First-principles data

At the PBEsol on HSE06 geometries level, N_O–Ga_i in β-gallium(III) oxide (charge +1, spin 1/2, on the O site with 3 Ga at a mean 1.87 Å, about Cs symmetry, nucleus: O with 4 Ga at 1.89 to 2.18 Å, 3.06 Å from the atom with the most spin) (remark: this charge is never the stable one) shows an isotropic ¹⁷O hyperfine coupling a of -66.3 MHz, an axial ¹⁷O hyperfine coupling b (A∥ = a + 2b) of -7.16 MHz, a quadrupole coupling eQVzz/h of ¹⁷O of -2.32 MHz and a net spin on the atom (in its Voronoi cell) of 0.054 electrons.
According to r2SCAN on HSE06 geometries, C on O's site next to La on Hf's site in monoclinic HfO2 [P21/c] (charge +2, spin 1/2, on the O site with 3 Hf at a mean 2.08 Å, about C1 symmetry, nucleus: O with 1 C at 1.42 Å and 3 Hf at 2.21 to 2.34 Å, 1.42 Å from the atom with the most spin) (remark: in a test radical the isotropic part was over 25% off the all-electron value) has an isotropic ¹⁷O hyperfine coupling a of -21.3 MHz and an axial ¹⁷O hyperfine coupling b (A∥ = a + 2b) of -13.3 MHz.
According to DD-PBE0 on HSE06 geometries, Ga on Ti's site next to interstitial H in rutile TiO2 [P42/mnm] (charge -1, spin 1/2, about C1 symmetry, nucleus: O with 3 Ti at 1.89 to 2.04 Å, 2.04 Å from the atom with the most spin) has an isotropic ¹⁷O hyperfine coupling a of 4.83 MHz, an axial ¹⁷O hyperfine coupling b (A∥ = a + 2b) of -2.18 MHz, a quadrupole coupling eQVzz/h of ¹⁷O of 1.22 MHz and a net spin on the atom (in its Voronoi cell) of 0.013 electrons.
At the DD-PBE0 on HSE06 geometries level, Hf_Mg in cubic magnesia [Fm-3m] (charge +1, spin 1/2, about D4h symmetry, nucleus: O with 1 Hf at 2.08 Å and 5 Mg at 2.14 to 2.17 Å, 2.08 Å from the atom with the most spin, mean of 2 alike) shows an isotropic ¹⁷O hyperfine coupling a of 1.80 MHz, an axial ¹⁷O hyperfine coupling b (A∥ = a + 2b) of -0.74 MHz, a quadrupole coupling eQVzz/h of ¹⁷O of 0.76 MHz and a net spin on the atom (in its Voronoi cell) of 0.005 electrons.